- hydroxylated monoclinic HfO2(-111), with 2.3 terminal OH and 2.3 bridging OH per nm², Cl atom (bonded to Sn; one of 2 alike) of intact adsorbed SnCl4, coverage 0.76 per nm²: PBEsol ΔSCF on r2SCAN+rVV10 geometries (remark: its lab check passed, but had no case like this; a bond of the surface opens) E_B(Cl 2p3/2) (adsorbate-free surface E_vac = 0, calibrated to one experimental line) 203.90 eV